- ZrCl4 on an AlN(0001) slab with NH2 on three out of four top Al atoms and NH3 on the others, non-dissociative adsorption, θ = 1.00 nm⁻²: RPBE-D3//r2SCAN+rVV10 (remark: not checked against measurements; the slab has an unscreened polarization field) adsorption energy, negative when adsorption is favourable -1.52 eV
- aminated (001) monoclinic HfO2 covered by 3.8 bridging NH2 and 3.8 bridging OH per square nanometre, etch step *Hf + *OH + HI(g) → *Hf-I + H2O(g) (HI turning OH into H2O), 1.06 nm² supercell: RPBE//r2SCAN+rVV10 (remark: not checked against measurements; other bonds change too; the surface is metastable, as it has a lower form) reverse barrier height referenced to the adsorbed products 0.90 eV, overall energy barrier, desorption included (largest energy rise from any state to any later state) 1.25 eV
- Pca2_1 Hf0.5Zr0.5O2 (100) slab in vacuum (6 cation layers), polar c axis, alternating Hf and Zr planes, 1 O adsorbed as peroxide on each surface per 26 Å² cell: r2SCAN+rVV10 (remark: not checked against measurements; the k-mesh can miss a band edge) ionisation energy of the positively polarised face 7.12 eV, ionization energy (IE) at the face with negative polarization charge 7.31 eV, EA (positive polar face) 3.13 eV, EA of the negatively polarized surface 3.32 eV, calculated band-gap energy (counting any surface states) 3.99 eV
- bare NiAl(110), surface Al atom (bonded to 6 Ni and 4 Al, and to Cl of the adsorbate; 0.1 Å above the adsorbate-free surface's top heavy atom; one of 2 alike) beside intact adsorbed BCl3, coverage 1.08 per nm²: PBEsol ΔSCF on r2SCAN+rVV10 geometries (remark: its lab check passed, but had no case like this) Al 2p3/2 relative binding energy (substrate line set to zero) 0.46 eV
- CHCCHCC_ads on ruthenium (0001): rev-vdW-DF2 (remark: this method missed its lab check) reaction energy of formation from gaseous CH4 and gaseous H2 5.15 eV
- gaseous SiOCl, name: chlorooxosilicon: binary-encounter-Bethe (BEB) theory on Hartree-Fock orbitals with an ωB97M-V threshold (remark: not checked against measurements) electron energy at the ionization cross section maximum 76 eV
- Pt adatom on freestanding perfect graphene, biaxially stretched by 6%: RPBE on r2SCAN+rVV10 geometries (remark: the same calculation in r2SCAN+rVV10 missed its lab check) maximum binding energy over all sites, relative to the free atom (positive = bound) 1.52 eV, transition-state energy relative to the isolated atom, for passage through the sheet 3.60 eV
- dried amorphous SiO2, with strained, exposed Si and 1.4 free OH per nm², band of the Si-O stretch of OH bonded to Si (mixed with the motion of the slab's own bonds; 2 modes per cell), 1.5 nm² cell: rev-vdW-DF2 (remark: one small patch, and a learned potential made the glass) average interatomic distance in the bonds that stretch 1.632 angstrom